crystal	system	method	remark	result
a-InGaZnO4 cooled at a rate of 270 × 10¹² K/s	Ga atom (bonded to 4 O at 1.81 to 1.86 Å), pristine, quenched model 3	HSE06 on r2SCAN geometries	such values missed their lab check; a learned potential made the glass	⁷¹Ga C_Q -9.1 MHz
amorphous In-Ga-O with In:Ga = 3:1	Ga atom (with a share of the trapped electrons; neighbours O at 1.84, 1.87 and 1.89 Å; nearest metal In at 2.83 Å; 1.77 Å from the defect) at an O vacancy (charge 0; the missing O was bonded to 2 In and 2 Ga; nearest metals Ga at 1.8 Å, In at 1.9 Å, Ga at 2.2 Å, In at 2.7 Å and Ga at 3.3 Å)	LAK on r2SCAN geometries	such values missed their lab check; a learned potential made the glass; it may ionize in a larger cell	⁷¹Ga C_Q 10.4 MHz; EFG tensor asymmetry 0.87
amorphous In-Ga-Zn-O (In:Ga:Zn = 1:2:1)	Ga atom (bonded to 4 O; 1.99 Å from the defect) at an O vacancy (charge +2; the missing O was bonded to 2 In and 1 Ga; nearest metals Ga at 2.0 Å, In at 2.0 Å, In at 2.9 Å, In at 3.4 Å and Ga at 3.5 Å)	HSE06 on r2SCAN geometries	such values missed their lab check; a learned potential made the glass; includes a lasting rearrangement of the glass	⁷¹Ga C_Q -7.5 MHz
amorphous Ga2O3	Ga atom (bonded to 5 O; 2.16 Å from the defect) at an O vacancy holding one H (charge -1; as H on metal; the missing O was bonded to 3 Ga; nearest metals Ga at 1.7 Å, Ga at 1.9 Å, Ga at 2.2 Å, Ga at 2.7 Å and Ga at 3.2 Å)	DFT-r2SCAN	such values missed their lab check; a learned potential made the glass; metals trap two of the electrons, and in HSE06 such forms are almost never as stable as charge +1	⁷¹Ga C_Q -17.2 MHz; EFG tensor asymmetry 0.38
amorphous In-Ga-Zn-O (In:Ga:Zn = 2:2:1)	Ga atom (bonded to 5 O at 1.82 to 2.10 Å), pristine, quenched model 7	LAK on r2SCAN geometries	such values missed their lab check; a learned potential made the glass	⁷¹Ga C_Q 13.5 MHz